r2SCAN predicts that Pd5PtZn6 in Immm (remark: elastically unstable) has an elastic tensor component C<sub>44</sub> of 79.9 GPa, an elastic tensor component C<sub>55</sub> of -16.6 GPa and an elastic tensor component C<sub>66</sub> of 79.6 GPa.
r2SCAN+rVV10 gives BaMnSe<sub>3</sub> in C2/c, #15 an elastic tensor component C<sub>11</sub> of 75.4 GPa, an elastic tensor component C<sub>12</sub> of 28.9 GPa, an elastic tensor component C<sub>13</sub> of 24.1 GPa, an elastic tensor component C<sub>22</sub> of 76.1 GPa, an elastic tensor component C<sub>23</sub> of 26.9 GPa and an elastic tensor component C<sub>33</sub> of 89.7 GPa.
r2SCAN gives ordered CaIrGa<sub>0.5</sub>Al<sub>0.5</sub> in Ibam, #72 an elastic tensor component C<sub>11</sub> of 117 GPa, an elastic tensor component C<sub>12</sub> of 63.6 GPa, an elastic tensor component C<sub>13</sub> of 60.4 GPa, an elastic tensor component C<sub>22</sub> of 106 GPa, an elastic tensor component C<sub>23</sub> of 63.7 GPa and an elastic tensor component C<sub>33</sub> of 118 GPa.
r2SCAN predicts that Ta3MnB7 in Cmcm has an elastic tensor component C<sub>11</sub> of 588 GPa, an elastic tensor component C<sub>12</sub> of 160 GPa, an elastic tensor component C<sub>13</sub> of 173 GPa, an elastic tensor component C<sub>22</sub> of 634 GPa, an elastic tensor component C<sub>23</sub> of 167 GPa and an elastic tensor component C<sub>33</sub> of 597 GPa.
r2SCAN+rVV10 predicts that Ba<sub>2</sub>HfMnSe<sub>5</sub> in Cmc2<sub>1</sub>, #36 has an elastic tensor component C<sub>44</sub> of 19.6 GPa, an elastic tensor component C<sub>55</sub> of 31.3 GPa and an elastic tensor component C<sub>66</sub> of 28.1 GPa.
r2SCAN predicts that Sc3Ru2Ga in P4/mmm has an elastic tensor component C<sub>11</sub> of 220 GPa, an elastic tensor component C<sub>12</sub> of 78.3 GPa, an elastic tensor component C<sub>13</sub> of 86.3 GPa, an elastic tensor component C<sub>33</sub> of 175 GPa, an elastic tensor component C<sub>44</sub> of 60.2 GPa and an elastic tensor component C<sub>66</sub> of 61.5 GPa.
r2SCAN+rVV10 gives AuF<sub>2</sub>O<sub>6</sub>S<sub>2</sub> in P-1, #2 an elastic tensor component C<sub>11</sub> of 50.6 GPa, an elastic tensor component C<sub>12</sub> of 6.5 GPa, an elastic tensor component C<sub>13</sub> of 11.5 GPa, an elastic tensor component C<sub>22</sub> of 21.1 GPa, an elastic tensor component C<sub>23</sub> of 12.0 GPa and an elastic tensor component C<sub>33</sub> of 25.3 GPa.
r2SCAN predicts that alpha-copper molybdate in P-1, #2 has an elastic tensor component C<sub>45</sub> of 2.4 GPa, an elastic tensor component C<sub>46</sub> of 0.4 GPa and an elastic tensor component C<sub>56</sub> of -9.7 GPa.